* GaAs (gallium(III) arsenide), Cu_Ga-Si_Ga complex, charge -1, atom: Cu with 4 As at 2.35 to 2.37 Å, part of the defect: PBEsol ΔSCF on r2SCAN geometries (remark: such values missed their lab check, which had only other elements; one k-point can split like atoms by about 0.3 eV) Cu 2p core-level shift with respect to Cu_Ga in the -2 charge state 0.27 eV